DFT results

With DFT (r2SCAN), we obtain for Ba2Sn2S3O3 (Fmmm) a V/N of 20 Å³/atom.
Calculations on the (100) surface of RaFAt (P4/nmm) (9.6 Å film) with hybrid DFT (HSE06) yield a surface energy γ of 0.3 J m⁻².